First-principles data

Nb4Co3IrPb4 (P-43m) by HSE06 => ΔEf 0.03 eV per atom
Zr3Ir2RhAl3 (P-62m) by MACE-MPA-0 (machine-learned potential) => ΔEf -0.90 eV per atom
Sc4PdCu2Ga (R-3m) by PBEsol => ΔEf -0.54 eV per atom
La4Co2ZnCd2 (Pm) by r2SCAN => ΔEf -0.20 eV per atom
Ni3AuZn2 (P4/mmm) by PBEsol => ΔEf -0.16 eV per atom
Ca2CdPAs (Cmc2_1) by PET-MAD-S 1.6 (machine-learned potential) => ΔEf -1.11 eV per atom
Ca4MgAu (F-43m) by GAM (remark: doubtful: it includes the strain energy of another functional's geometry) => ΔEf -0.20 eV per atom
Zr8Sn2C4SbAs (Imm2) by WC (remark: doubtful: it includes the strain energy of another functional's geometry) => ΔEf -0.94 eV per atom
Ca4ZnAl (P4/mmm) by r2SCAN => ΔEf -0.17 eV per atom
MgLaYAl (F-43m) by HSE06 (remark: doubtful: it includes the strain energy of another functional's geometry) => ΔEf -0.36 eV per atom
Mn4Fe2Pd2CoNi3 (I4mm) by r2SCAN => ΔEf -0.25 eV per atom
RbNaPb2SbAs (Cm) by r2SCAN => ΔEf -0.40 eV per atom